Computed values

When a vanadium-for-Si substitution in beta-silicon nitride (most stable geometry for each charge state) is calculated with HSE (remark: the supercell may bias an open shell's anisotropy; not checked against measurements), the rate of change of formation energy with (001) in-plane biaxial tensile strain at charge 0 is -108 meV/%, the lowest slope of formation energy vs. tensile strain among defect orientations, uniaxial stress along [100], charge 0 is -45 meV/% and the dE_f/dε for uniaxial stress ∥ [100] (ε > 0 in tension, q = 0, max. over orientations) is -17 meV/%. When an O atom (neighbours Ga at 1.87 Å (which has 4 O), Zn at 1.89 Å (4 O), Zn at 1.96 Å (4 O); 2.54 Å from the defect) at an O vacancy (charge 0; the missing O was bonded to 1 In and 3 Zn; nearest metals In at 1.6 Å, Zn at 1.8 Å, Zn at 2.2 Å, Zn at 2.6 Å and In at 3.2 Å) in am-InGaZnO₄ is calculated with HSE06 ΔSCF on r2SCAN geometries (remark: not checked against measurements; a learned potential made the glass), the EB(O 1s) − ⟨EB(O 1s, defect-free film)⟩ is -0.45 eV.